DFT results

optB86b-vdW run on Co2Al2Si (space group P-3m1), Pb substituting for Al, 1 in 12 finished: density of states within about 0.4 eV of the Fermi energy = 0.573 states/eV per atom
rev-vdW-DF2 run on rhombohedral Hf3Zr3NbN8 (space group R-3m, rhombohedral) finished: density of states within about 0.4 eV of the Fermi energy = 0.307 states/eV per atom
PBEsol+SOC run on anti-ThCr2Si2-type Gd2BiO2 finished: density of states within about 0.4 eV of the Fermi energy = 0.217 states/eV per atom, largest local magnetic moment (spin contribution) = 6.718 Bohr magnetons, magnitude of the largest atomic orbital magnetic moment = 0.038 Bohr magnetons
PBEsol run on rhombohedral Ta6TiC7 (space group R-3m, rhombohedral) finished: density of states within about 0.4 eV of the Fermi energy = 0.304 states/eV per atom
LAK run on MgAu5Bi (space group P4/mmm), neutral Au interstitial, 28-atom cell finished: density of states within about 0.4 eV of the Fermi energy = 0.319 states/eV per atom
HSE06 run on hexagonal Hf3Zr7Ga3Sb3 (space group P-62m, hexagonal) finished: density of states within about 0.4 eV of the Fermi energy = 0.432 states/eV per atom
r2SCAN run on tetragonal Ti2MoAl5 (space group P4/mmm, tetragonal), niobium dopant on a titanium site (Nb_Ti) (site 2 of 2), substitution level 1/8 finished: density of states within about 0.4 eV of the Fermi energy = 0.603 states/eV per atom
HSE12 run on trigonal Ti6N2O (space group P-31m, trigonal), bismuth dopant on a titanium site (Bi_Ti), x_Bi = 16.7% finished: density of states within about 0.4 eV of the Fermi energy = 0.233 states/eV per atom
BEEF-vdW run on tetragonal Nb5Mn (space group P4/mmm, tetragonal), neutral niobium monovacancy (V_Nb) (next to 4 Mn and 10 Nb), 24-atom supercell finished: density of states within about 0.4 eV of the Fermi energy = 1.154 states/eV per atom
r2SCAN+D3(BJ) run on triclinic Pd8Si2S (space group P-1, triclinic), neutral palladium monovacancy (V_Pd) (13-fold site), 33-atom supercell finished: density of states within about 0.4 eV of the Fermi energy = 0.386 states/eV per atom
HSE06 run on CaY2Te3 (space group P-3m1) finished: density of states within about 0.4 eV of the Fermi energy = 0.318 states/eV per atom
r2SCAN+SOC run on tetragonal Pt2AgGa2 (space group P4/mbm, tetragonal), neutral platinum-on-silver antisite (Pt_Ag), 30-atom supercell finished: density of states within about 0.4 eV of the Fermi energy = 0.221 states/eV per atom
r2SCAN+rVV10 run on cubic Nb6PdGa (space group Pm-3, cubic) finished: density of states within about 0.4 eV of the Fermi energy = 1.176 states/eV per atom
HSE06 run on monoclinic Ca3Hf2TaN6 (space group C2/m, monoclinic) finished: density of states within about 0.4 eV of the Fermi energy = 0.134 states/eV per atom
OFR2 run on tetragonal SrSc2In3 (space group P4/mmm, tetragonal), neutral scandium monovacancy (V_Sc), 24-atom supercell finished: density of states within about 0.4 eV of the Fermi energy = 0.660 states/eV per atom
PBEsol run on monoclinic ZrTiIr (space group C2/m, monoclinic), hafnium dopant on a zirconium site (Hf_Zr), substitution level 1/12 (remark: doubtful: it relaxed to a cell whose proportions differ from the given one's by over 8%) finished: density of states within about 0.4 eV of the Fermi energy = 0.795 states/eV per atom
BEEF-vdW run on tetragonal MoCrPt14 (space group P4/mmm, tetragonal), neutral platinum monovacancy (V_Pt) (site 3 of 5), 32-atom supercell finished: density of states within about 0.4 eV of the Fermi energy = 1.210 states/eV per atom, spin polarization near E_F = 13.34 %, largest local magnetic moment (spin contribution) = 2.797 Bohr magnetons
r2SCAN run on tetragonal IrRhCo2Al4 (space group P4/mmm, tetragonal) (remark: doubtful) finished: density of states within about 0.4 eV of the Fermi energy = 0.230 states/eV per atom, spin polarization near E_F = 28.66 %, largest local magnetic moment (spin contribution) = 0.886 Bohr magnetons, excess enthalpy over a mechanical mixture of P4/mmm RhCoAl2 and P4/mmm IrCoAl2 = 1.459 meV per atom
GAM run on Fe5Pt4Ni7 (space group Pmmm) finished: density of states within about 0.4 eV of the Fermi energy = 0.799 states/eV per atom, spin polarization near E_F = -62.48 %, largest local magnetic moment (spin contribution) = 3.184 Bohr magnetons
LDA run on AuCu3-type NpPd3, zinc dopant on a palladium site (Zn_Pd), substitution level 1/24 finished: density of states within about 0.4 eV of the Fermi energy = 2.057 states/eV per atom, total spin moment m_s of the cell = 0.000 Bohr magnetons, largest local magnetic moment (spin contribution) = 3.250 Bohr magnetons
LDA run on trigonal Sr3Al2SnO9 (space group P-3m1, trigonal) finished: density of states within about 0.4 eV of the Fermi energy = 0.588 states/eV per atom
r2SCAN run on monoclinic Ca2IrGaO6 (space group C2/m, monoclinic), silicon dopant on a gallium site (Si_Ga), substitution level 1/4 finished: density of states within about 0.4 eV of the Fermi energy = 0.304 states/eV per atom, spin polarization near E_F = -70.40 %, total spin moment m_s of the cell = 6.993 Bohr magnetons, largest local magnetic moment (spin contribution) = 0.857 Bohr magnetons
r2SCAN run on hexagonal Ni10Sn3 (space group P63/m, hexagonal), indium dopant on a tin site (In_Sn), substitution level 1/6 finished: density of states within about 0.4 eV of the Fermi energy = 1.145 states/eV per atom
HSE06 run on RuNi5Al6 (space group Cmmm) finished: density of states within about 0.4 eV of the Fermi energy = 0.315 states/eV per atom
r2SCAN+D3(BJ)-ATM run on tetragonal PdAuIn4 (space group P4/mmm, tetragonal), neutral boron in an interstitial position (B_i), 24-atom supercell finished: density of states within about 0.4 eV of the Fermi energy = 0.304 states/eV per atom
r2SCAN run on Sr2Ga3Al5 (space group C222), Ni substituting for Al (site 2 of 4), 1 in 15 finished: density of states within about 0.4 eV of the Fermi energy = 0.237 states/eV per atom
HSE06 run on Co2NiPtB4 (space group Cm) finished: density of states within about 0.4 eV of the Fermi energy = 0.267 states/eV per atom
LDA+U+SOC run on trigonal GdYPd6In (space group P3m1, trigonal) finished: density of states within about 0.4 eV of the Fermi energy = 0.379 states/eV per atom, largest local magnetic moment (spin contribution) = 6.869 Bohr magnetons, magnitude of the largest atomic orbital magnetic moment = 0.011 Bohr magnetons
v2-sregTM run on hexagonal TaW3N4 (space group P-6m2, hexagonal), sulfur dopant on a nitrogen site (S_N) (next to 3 Ta and 3 W), substitution level 1/16 finished: density of states within about 0.4 eV of the Fermi energy = 0.436 states/eV per atom
HSE06 run on tetragonal Y2Ni4ZnAs3 (space group P-4m2, tetragonal), neutral nickel monovacancy (V_Ni) (site 2 of 3), 30-atom supercell finished: density of states within about 0.4 eV of the Fermi energy = 0.355 states/eV per atom
HSE06 run on triclinic Sr2Pt2Sn (space group P-1, triclinic) finished: density of states within about 0.4 eV of the Fermi energy = 0.391 states/eV per atom
optB86b-vdW run on hexagonal Nb4AlGeC2 (space group P-6m2, hexagonal), bismuth dopant on a germanium site (Bi_Ge), x_Bi = 25% finished: density of states within about 0.4 eV of the Fermi energy = 0.447 states/eV per atom